DFT results

Formula	Symmetry	Theory	Result
ScSbGa$_2$O$_6$	Pcc2	HSE	Sb–neighbour distance averaged over the 6 closest atoms 2.315 Å
BiSbS$_2$F$_2$	Pmn2$_1$	r2SCAN+D3(BJ)	Sb–neighbour distance averaged over the 6 closest atoms 2.571 Å
Ca2HfZrSb3P	Pm	r²SCAN	Sb–neighbour distance averaged over the 6 closest atoms 3.021 Å; P–neighbour distance averaged over the 6 closest atoms 2.870 Å
SbInS$_3$	P2$_1$/m	GGA-PBEsol	Sb–neighbour distance averaged over the 6 closest atoms 2.740 Å
BiSc$_6$Sb$_3$Te$_2$	C2	r²SCAN	Sb–neighbour distance averaged over the 6 closest atoms 2.923 Å; Bi–neighbour distance averaged over the 6 closest atoms 2.974 Å
ordered Sb$_2$Se$_{0.5}$Te$_{2.5}$	C2/m	r2SCAN+D3(BJ)	Sb–neighbour distance averaged over the 6 closest atoms 3.037 Å
Bi$_3$SbNb$_4$O$_{16}$	P1	r²SCAN	Sb–neighbour distance averaged over the 6 closest atoms 2.398 Å
In$_6$P$_3$SbAs$_2$	C2/m	GGA-PBEsol	Sb–neighbour distance averaged over the 6 closest atoms 2.966 Å; As–neighbour distance averaged over the 6 closest atoms 2.857 Å
BiMgSbF$_{12}$	P1	r2SCAN+D3(BJ)	Sb–neighbour distance averaged over the 6 closest atoms 1.901 Å